DFT results

HSE06 run on diamond cubic silicon (Fd-3m, No. 227), N–Ge complex (N_i–Ge_Si), charge 0, spin 1/2, about Cs symmetry, nucleus: Si with 1 N at 1.73 Å and 3 Si at 2.29 to 2.66 Å, with the most spin (remark: the isotropic part lacks core polarization) finished: eigenvalue of A(²⁹Si) closest to zero = -120 MHz, intermediate-magnitude principal value of the ²⁹Si hyperfine tensor = -121 MHz, ²⁹Si HF tensor principal value Aii (largest in magnitude) = -269 MHz
HSE06 run on 3C-SiC (F-43m), vacancy of C next to a vacancy of Si, 3C polytype, charge +1, spin 3/2, about C3v symmetry, nucleus: Si with 4 C at 1.84 to 1.89 Å, 1.84 Å from the atom with the most spin, mean of 6 alike (remark: a state with opposed spins is lower; not HSE06's ground state; the isotropic part lacks core polarization) finished: eigenvalue of A(²⁹Si) closest to zero = 10.5 MHz, intermediate-magnitude principal value of the ²⁹Si hyperfine tensor = 10.8 MHz, ²⁹Si HF tensor principal value Aii (largest in magnitude) = 11.3 MHz
HSE06 run on β-silicon nitride (P6_3/m, No. 176), Fe in an interstitial position (Fe_i), charge -2, spin 1, about Cs symmetry, nucleus: Si with 4 N at 1.71 to 1.74 Å, 3.69 Å from the atom with the most spin, mean of 2 alike (remark: the isotropic part lacks core polarization) finished: eigenvalue of A(²⁹Si) closest to zero = 8.82 MHz, intermediate-magnitude principal value of the ²⁹Si hyperfine tensor = 9.67 MHz, ²⁹Si HF tensor principal value Aii (largest in magnitude) = 10.3 MHz
HSE06 run on alpha-quartz silica (P3_221, No. 154), B in an interstitial position (B_i), charge +2, spin 1/2, about C1 symmetry, nucleus: Si with 4 O at 1.58 to 1.77 Å, 2.86 Å from the atom with the most spin (remark: this charge is never the stable one; the isotropic part lacks core polarization) finished: eigenvalue of A(²⁹Si) closest to zero = -41.8 MHz, intermediate-magnitude principal value of the ²⁹Si hyperfine tensor = -42.0 MHz, ²⁹Si HF tensor principal value Aii (largest in magnitude) = -49.7 MHz